First-principles data

LuPt2Si2 (Cmme, No. 67) was studied in r2SCAN, where its ρ equals 12.33 g/cc, its energy above the lowest-energy combination of other phases equals -17 meV/atom, its cohesive energy per atom equals 6.09 eV per atom and its DOS at the Fermi level equals 0.39 per eV per atom.
Y2FeMoO7 (Imma, No. 74) (double counting: following, kelvin: 600) was studied in PBEsol+DMFT at 600 K, paramagnetic, where its DMFT band gap in the paramagnetic phase equals 0.0 eV, its max. long-lived local moment m_z (DMFT, PM phase) equals 4.6 μ_B and its maximum DMFT instantaneous local moment √⟨m_z²⟩ equals 4.61 μ_B.
Nb2Co3Ga (P63/mmc, No. 194) was studied in r2SCAN, where its formation energy from the elements equals -0.22 eV per atom.
Within PBE, KCuMn2S3 (Fmmm, No. 69) is found to have a magnetic moment of 0.00 Bohr magnetons per atom.